First-principles data

amorphous indium gallium oxide with an atomic In:Ga ratio of 2:1, In atom (with a share of the trapped electrons; neighbours O at 2.10, 2.18 and 2.40 Å; H at 2.11 Å; nearest metal In at 2.82 Å; 1.4 Å from the defect) at an O vacancy holding one H (charge -1; as H on metal; the missing O was bonded to 2 In and 1 Ga; nearest metals In at 1.4 Å, In at 1.9 Å, Ga at 2.2 Å, In at 3.4 Å and In at 3.4 Å) by DFT-r2SCAN (remark: such values missed their lab check, which had only other elements; a learned potential made the glass; metals trap two of the electrons, and in HSE06 such forms are almost never as stable as charge +1) => quadrupole coupling C_Q of ¹¹⁵In -349 MHz, field-gradient asymmetry η 0.53